PET-OMat-S (machine-learned potential) run on W₂MoO₉ (space group No. 164), under biaxial strain of -1.2% in the (112̄0) plane finished: volume = 14.0 Å³ per atom
optB88-vdW run on MnP-type palladium monogermanide, under biaxial strain of -2% in the (010) plane finished: density of states within about 0.2 eV of the Fermi level = 0.268 states/eV per atom
DFT-PBEsol run on Cd₂Mn₂PAs (space group No. 99) finished: energy of formation = -0.10 eV per atom
DFT (LDA) run on InGaAl₂N₄ (space group No. 82), [100] axis strained by +2.4%, remaining dimensions unchanged finished: static permittivity = 10.2
DFT-PBE run on V₃GeSe₈, two-dimensional (2D) nanosheet (remark: doubtful) finished: density of states within about 0.2 eV of the Fermi level = 0.516 states/eV per atom, spin polarisation near the Fermi level = 11.15 %
DFT-HSE06 run on h-scandium(III) nitride finished: theoretical band gap = 1.49 eV [measured: ScN (Fm-3m): band gap 0.9 eV]
DFT-r2SCAN run on ZnBi2O6 (space group Pmn21) (remark: doubtful: so small a gap may close between the k-points) finished: theoretical band gap = 0.09 eV [measured: ZnBi2O6 (P42/mnm): optical gap 1.53 eV (diffuse reflectance)]
DFT (LDA) run on Au₃CuSn₄ (space group No. 12), under biaxial strain of -3% in the (001) plane finished: density of states within about 0.2 eV of the Fermi level = 0.320 states/eV per atom, energy relative to the unstrained cell = 17.14 meV/atom, mean in-plane stress, positive in tension = -4.371 GPa